Crystal & Space group & Method & net spin moment [μB/atom] \\
\hline
Mn3Ni9In3Al & Pm-3m & DFT-r2SCAN & 1.0 \\
Ge1 Zr2 & I4/mcm & DFT (LDA) & 0.0 \\
Ca2 Li1 Pd3 & R-3m & DFT-r2SCAN & 0.0 \\
Li2HfF6 & P-31m & DFT-r2SCAN & 0.0 \\
Pb3ZrTi2O9 & Pmm2 & DFT-r2SCAN & 0.0 \\
Cd15 O8 Re1 Te8 & C2 & r2SCANh & 0.1 \\
MnNi6Zn & Fm-3m & DFT-r2SCAN & 0.8 \\
Br12 Ca7 Te1 & R-3 & r2SCAN+rVV10 & 0.0 \\